At the r²SCAN level, Be on In's site next to N on P's site in zinc-blende InP (space group F-43m) (charge +2, Cs symmetry, atom: the defect's N, with 1 Be and 1 P as neighbours) shows a largest eigenvalue of the on-site force-constant matrix (all other atoms held fixed) of 41.5 eV/Å², an on-site IFC (intermediate axis, other atoms fixed) of 7.25 eV/Å² and an on-site IFC (softest axis, other atoms fixed) of 3.08 eV/Å².
At the transition-state theory on PBEsol with r²SCAN+rVV10's prefactor level, a lone Ni adatom on 3% biaxially compressed Al(111) (remark: not checked against measurements; only a scale, as the barrier is under 3 kT) shows a rate constant k_hop(100 °C) per path, easiest direction of 2.3e+11 s⁻¹, a rate constant k_hop(250 °C) per path, easiest direction of 4.8e+11 s⁻¹ and a rate constant k_hop(400 °C) per path, easiest direction of 7.3e+11 s⁻¹.
According to HSE06 on r²SCAN geometries, an O atom (bonded to 1 Ga and 3 Zn at 1.88 to 2.08 Å) (the higher in coupling of 2 such) in amorphous Ga-Zn oxide (Ga:Zn = 1:5) (defect-free, quenched sample 5) (remark: such values missed their lab check; a learned potential made the glass) has a ¹⁷O C_Q of 2.37 MHz.
At the PBEsol + Landauer transport level, Zn at the Σ19 (331)[1-10] symmetric tilt grain boundary in fcc Cu (substituting for Cu, 3.59 solute atoms per nm²) (remark: the same calculation in r2SCAN missed its lab check on pure metals' clean boundaries; may not be converged) shows an additional specific resistance due to the solute of 0.018 fΩ m², an ASR (area-specific resistance) of 0.270 fΩ m², an electron reflection coefficient R (mean) of 23.8 % and a conductance per area from the Landauer formula of 0.8821 ×10¹⁵ S/m².
According to B3LYP-D4/C-PCM, the SiF3–AsH2 molecule in water (before the bond indicated by the dash is attacked) has a length of the Si–As bond to the leaving group of 2.336 Å.
According to HISS, the F–In complex (F_O–In_Hf) in m-HfO2 (3-coordinate O site, mean O–Hf bond length 2.08 Å, spin-only moments 1 μB (charge -1) and 0 μB (charge -2)) (remark: one charge is never the lowest (negative U); it has rearranged away from the named sites; from an extrapolated curve; such values missed their lab check) has a Franck–Condon relaxation energy in charge state -2 after a vertical transition from charge state -1 of 1.88 eV.
At the HISS level, a vacant oxygen site near the boundary between amorphous SiO2 and the (010) face of β-phase Ga2O3 (site with 3 Ga nearest neighbours, 3.7 Å into β-Ga2O3 from interface 1) (remark: one site in one model; the same calculation in HSE06 missed its lab check) shows an effective electron correlation energy, U_eff, of the defect in charge state +1 of -0.55 eV.
According to LAK on r²SCAN geometries, an O atom (bonded to 2 Ga and 1 Zn; to 2 Ga and 2 Zn without the defect; 3.15 Å from the defect) at an O vacancy (charge +2; the missing O was bonded to 1 Ga and 3 Zn; nearest metals Zn at 2.0 Å, Zn at 2.0 Å, Ga at 2.2 Å, Zn at 2.8 Å and Ga at 3.0 Å) in amorphous In-Ga-Zn oxide (In:Ga:Zn = 1:3:6) (remark: such values missed their lab check; a learned potential made the glass; includes a lasting rearrangement of the glass) has a ¹⁷O C_Q of 4.07 MHz.
According to r²SCAN, an Al vacancy near the interface of SiO2 on the polar faces of Al0.25Ga0.75N (depth 5.9 Å into Al0.25Ga0.75N from interface 1 (metal-face Al0.25Ga0.75N(0001)/SiO2 interface), bonded to 4 N) (remark: one site in one model; not converged with the cell's size; an unsure charge correction; the same calculation in HSE06 missed its lab check) has an effective electron correlation energy, U_eff, of the defect in charge state -2 of 0.51 eV.
According to r²SCAN, an O atom (bonded to 1 In and 3 Zn; 3.69 Å from the defect) at an O vacancy (charge +2; the missing O was bonded to 2 In and 1 Ga; nearest metals Ga at 1.8 Å, In at 2.4 Å, In at 2.6 Å, Zn at 3.2 Å and In at 3.5 Å) in amorphous In-Ga-Zn oxide (In:Ga:Zn = 5:1:6) (remark: such values missed their lab check; a learned potential made the glass) has a ¹⁷O C_Q of 3.16 MHz and an asymmetry η_Q of the quadrupole coupling tensor of 0.68.
At the RPBE on r²SCAN geometries level, dissolved Mg in trigonal W2C (space group P-31m) (element-rich limits at μ_i = μ_i(pure element) or where a vacancy formation energy reaches zero, other compounds neglected) (remark: not checked against measurements) shows a W-rich equilibrium activation enthalpy of interstitial diffusion, with its most stable site as the zero of energy of 6.66 eV and a C-rich equilibrium activation enthalpy of interstitial diffusion, with its most stable site as the zero of energy of 6.72 eV.
According to harmonic transition-state theory on RPBE//rev-vdW-DF2, the elementary step Ta(CH3)Cl2(ad) → TaCl2(ad) + CH3(ad) on ε-TaN(10-11) terminated by N atoms has a base-10 logarithm of the forward reaction rate constant in s⁻¹ at 200 °C of 1.6, a base-10 logarithm of the forward reaction rate constant in s⁻¹ at 300 °C of 3.5, a base-10 logarithm of the forward reaction rate constant in s⁻¹ at 400 °C of 4.8 and a base-10 logarithm of the per-site reverse rate constant in s⁻¹ at 300 °C and unit coverages of 0.6.
At the r²SCAN level, an O atom (bonded to 3 In and 1 Zn; 3.87 Å from the defect) at an O vacancy (charge 0; the missing O was bonded to 1 In and 2 Zn; nearest metals Zn at 1.4 Å, Zn at 1.7 Å, In at 1.9 Å, Zn at 3.4 Å and Zn at 3.5 Å) in amorphous In-Zn oxide (In:Zn = 1:1) (remark: not checked against measurements; a learned potential made the glass; with the core hole its sign may differ) shows an initial-state O 1s core-level binding energy shift relative to the O average in the defect-free film of -0.09 eV and an O 1s binding energy shift without final-state effects, relative to the same atom in the absence of the defect of -0.01 eV.
At the LC-ωPBE-D3(BJ)/SMD//B3LYP-D4 level, the cleavage of the Ge–Si bond by aqueous OH⁻ in the GeH(SiH3)F-SiH3 cluster model of SiGe (explicit solvation by 3 further H2O, 1 mol dm⁻³ etchant, by an associative mechanism) (remark: this method missed its lab check; the change with temperature is unreliable; ωB97M-V's barriers for Ge and SiGe are far above those from measured etch rates) shows a per-bond log10 TST rate (rate in s⁻¹) for 1 M etchant at T = 80 °C of -6.0.
At the r²SCAN level, a Ga atom (bonded to 4 O at 1.82 to 1.89 Å) in amorphous ternary oxide containing indium and gallium in a mole ratio of 1 to 5 (sample 3, generated by quenching, no defect introduced) (remark: such values missed their lab check; a learned potential made the glass) shows a nuclear quadrupole coupling constant C_Q of ⁷¹Ga of -18.4 MHz and an asymmetry η_Q of the quadrupole coupling tensor of 0.79.
According to rev-vdW-DF2, the step Ir(acac)(CO)2* → Ir(CO)2* + acac* on an Ir(211) slab carrying 7.7 preadsorbed CO per nm² (1.82 nm² cell, acac: acetylacetonate) has a transition-state Ir–O bond length for the bond being broken of 2.87 Å, an imaginary frequency of the transition state (magnitude, rigid slab) of 74 1/cm, a q_Bader(ads) at the TS of -0.16 e and a ZPE correction to the forward barrier of -0.04 eV.